Simulation summary

Calculations on C on Si's site with added H near the interface of SiO2 on 4H-SiC(11-20) (6.8 Å into the 4H-SiC from interface 1) with DFT-r2SCAN (remark: one site in one model; not checked against measurements) yield a dissociation energy to interstitial H 6.8 Å inside the 4H-SiC, Fermi level at the top of the 4H-SiC valence band of 1.55 eV, a H trapping energy relative to the H interstitial 6.8 Å into 4H-SiC (positive = bound), EF at the gap center of 4H-SiC of 1.77 eV and a H binding energy, interstitial reference 6.8 Å into the 4H-SiC (positive = bound), n-type limit with EF at the 4H-SiC CBM of 1.02 eV.